At the PBEsol on HSE06 geometries level, a Ni_Al center in wurtzite AlN [P63mc] (charge +1, spin 1, about C3v symmetry, nucleus: Al with 4 N at 1.87 to 1.94 Å, 3.13 Å from the atom with the most spin, mean of 3 alike) (remark: may be spin-contaminated) shows a ²⁷Al CQ of 4.69 MHz and a ∫(ρ↑ − ρ↓) dV over the atom's Voronoi cell of 0.004 electrons.